Formula	Space group	System	Functional	Remark	Conduction band minimum below the vacuum level [eV]	expt.
CaAl2Si2-type BaCd2As2	P-3m1	(0001) surface, ending in Cd over As, from the bulk band edges	HSE06	-	3.45	-
pyrite-type GeN2	Pa-3	(110) surface, ending in N over Ge2N2, from the bulk band edges	r2SCAN	-	3.05	-
trigonal Li2ZrF6(10-11) surface	-	F termination above F, from the bulk band edges	r2SCAN	-	3.12	-
monoclinic K2AgF4(010) surface	-	F termination above K, from the bulk band edges	HSE06	-	3.58	-
V2O5(001) surface	C2/m, No. 12	O termination above V, from the bulk band edges	r2SCAN	-	6.83	V2O5 (Pmmn): electron affinity = 6.46 eV
ilmenite-type MgGeO3(10-11) surface	-	O termination above Ge, from the bulk band edges	HSE06	-	3.71	-
Ca5As4P4(110) surface	C2/m, No. 12	P termination above As, from the bulk band edges	HSE06	-	3.37	-
ilmenite-type LiNbO3(0001) surface	R-3, No. 148	Li termination above 3 O, from the bulk band edges	HSE06	-	2.23	LiNbO3 (R3c): electron affinity = 1.5 eV
orthorhombic YF3	Pnma	(001) surface, ending in 2 F over F, from the bulk band edges	r2SCAN	-	0.30	-
C3H9F6N3O2V2(110) surface	P2221, No. 17	HF termination above HF and H2F, from the bulk band edges	HSE06	-	2.97	-
La2SnO2S3(010) surface	Pnma, No. 62	a half-occupied layer of SnS termination above S, from the bulk band edges	r2SCAN	-	3.81	-
SnB4S7(100) surface	Pmn21, No. 31	BS2 termination above S, from the bulk band edges	r2SCAN	-	3.40	-
KY2CuS4	Cmcm	(001) surface, ending in S over Y, from the bulk band edges	HSE06	-	3.73	-
ZnSc2S4 thiospinel(110) surface	-	a half-occupied layer of ScS2 termination above ZnScS2, from the bulk band edges	r2SCAN	-	5.37	-
SrP7(10-1) surface	P21/c, No. 14	Sr termination above P, from the bulk band edges	r2SCAN	-	2.85	-
B-type Tb2Si2O7(01-1) surface	-	3 O termination above O, from the bulk band edges	r2SCAN	4f levels left out	2.25	-
CaMg2N2(10-12) surface	P-3m1, No. 164	N termination above Mg, from the bulk band edges	HSE06	-	1.04	-
stannite Cu2CdGeS4(001) surface	-	a half-occupied layer of Cu termination above 2 S, from the bulk band edges	r2SCAN	-	4.19	-
Sr3Mg2Cu2Sb4(10-10) surface	P-3m1, No. 164	a half-occupied layer of Sr termination above MgCuSb2, from the bulk band edges	r²SCAN+rVV10	-	1.80	-
chalcopyrite AgGaSe2	I-42d	(102) surface, ending in Se over Ag2Ga2Se2, from the bulk band edges	r2SCAN	-	4.82	-
Ba2Yb(BO3)2Cl(001) surface	P21/m, No. 11	Ba termination above Cl, from the bulk band edges	r2SCAN	-	3.61	-
RbGdSe2(0001) surface	R-3m, No. 166	a half-occupied layer of Rb termination above Se, from the bulk band edges	r²SCAN+rVV10	-	-0.42	-
Ag2SbBS4(100) surface	Pmn21, No. 31	a half-occupied layer of Ag termination above S, SbBS2, S, 2 Ag and S, from the bulk band edges	r2SCAN	-	4.64	-
NiSi3P4(001) surface	I-42m, No. 121	NiSi termination above 2 P, from the bulk band edges	r2SCAN	-	4.04	-
Cu3TaTe3Se(10-11) surface	R3m, No. 160	a half-occupied layer of Cu termination above Te, from the bulk band edges	r²SCAN+rVV10	-	3.29	-
Sr2TaMoO6	I4/m	(001) surface, ending in TaMoO4 over Sr2O2, from the bulk band edges	HSE06	-	1.73	-
CaSeO4(110) surface	Cmce, No. 64	O termination above O and CaSe, from the bulk band edges	r2SCAN	-	3.75	-
LiGaCl4	P21/c	(100) surface, ending in Cl over GaCl, from the bulk band edges	r2SCAN	-	3.63	-
Ba2In2O5(10-1) surface	C2/c, No. 15	Ba2O2 termination above In2O3, from the bulk band edges	r2SCAN	-	2.13	-
TlI	Cmcm	(001) surface, ending in half a plane of TlI over TlI, from the bulk band edges	HSE06	-	3.17	TlI (Cmcm): electron affinity = 3 eV
Ba3Hf2S7	I4/mmm	(001) surface, ending in S over Ba, from the bulk band edges	r²SCAN+rVV10	-	3.37	-
sinoite (Si2ON2)	-	(100) slab, a half-occupied layer of O termination above Si, from the bulk band edges	HSE06	-	4.70	-